Simulation summary

Q: What does r2SCAN give for Ba2BiPbS6 (space group No. 12)?
A: The density of states within about 0.2 eV of the Fermi energy is 0.390 states/eV per atom.

Task: estimate the r2SCAN result for GaGe2SbTe5 (space group No. 156).
Answer: density of states within about 0.2 eV of the Fermi energy 0.249 states/eV per atom